Computed values

| Crystal | Symmetry | System | Functional | Remark | Result |
|---|---|---|---|---|---|
| (110)-oriented RhPtPd2Ga2 surface | Pmc21 | 10.8 Å thick | SG4 | - | density of states within about 0.2 eV of the Fermi energy 0.562 states/eV per atom |
| (11-20)-oriented YCu2As2 surface | P-3m1 | 6.0 Å thick | N12 | - | electron work function 4.00 eV |
| VRu4Si3 | P4/mmm | neutral Ru-on-V antisite, 32-atom cell | DFT (r2SCAN) | - | average outward displacement of the defect's nearest neighbors 0.020 Å; maximum change in position of a host atom 0.022 Å |
| Fe2C | - | (010)-oriented film, thickness ≈ 10 Å, Cr substituted for the outermost Fe | DFT (PBEsol) | - | magnetization M 0.92 μB/atom |
| AlZn15S10Te6 | P1 | - | B1WC | doubtful | largest local spin magnetic moment μ_spin 0.000 μ_B |
| (100)-oriented FeAsO4 surface | Pmn21 | 5.8 Å thick | DFT (r2SCAN) | not the ground state | magnetization M 0.83 μB/atom |
| ordered InP0.25As0.75 | Pmn21 | neutral As vacancy (site 1 of 3), supercell of 32 atoms | BEEF-vdW | - | calculated energy gap between occupied and unoccupied states 0.000 eV |
| Zr2GaC | R-3m | Cd dopant on a Ga site, dopant: Cd, 14.3% | DFT (PBEsol) | - | density of states within about 0.4 eV of the Fermi energy 0.417 states/eV per atom |
| Y3NiTe | P21/m | - | HSE12s | - | calculated bandgap energy 0.00 eV |
| BaRhPdBi2 | P-1 | - | hybrid DFT (HSE06) | - | density of states within about 0.4 eV of the Fermi energy 0.464 states/eV per atom |
| CrS2 | R3m | sheet, 1 layer | r2SCAN+D3(BJ) | - | cleavage energy 0.42 J/m2 |
| Cr4SbSe8 | R-3m | neutral H interstitial, 26-atom cell | DFT (r2SCAN) | - | maximum change in position of a host atom 0.124 Å |
| Rh2PtIn | P4/mmm | Zn dopant on an In site, 1 in every 8 substituted | hybrid DFT (HSE06) | - | density of states within about 0.4 eV of the Fermi energy 0.534 states/eV per atom |
| CaInAlF6 | P312 | neutral Cu interstitial, 27-atom cell | DFT (r2SCAN) | - | calculated largest eigenvalue gap in the neighborhood of the Fermi level 1.113 eV; calculated energy gap between occupied and unoccupied states 0.643 eV |
| Pt2Si | P31m | Sn substituting for Pt (11-fold site), 1 in 18 | HSE12 | - | density of states within about 0.4 eV of the Fermi energy 0.174 states/eV per atom |
| Sc2InGaN4 | R3m | neutral Ga vacancy, supercell of 32 atoms | hybrid DFT (HSE06) | doubtful: the moment doesn't fit the electron count, so bands are partly filled on this k-mesh | calculated largest eigenvalue gap in the neighborhood of the Fermi level 0.560 eV; calculated energy gap between occupied and unoccupied states 0.000 eV; net magnetic moment of the simulation cell (spin only) 2.25 μ_B; largest local spin magnetic moment μ_spin 0.450 μ_B |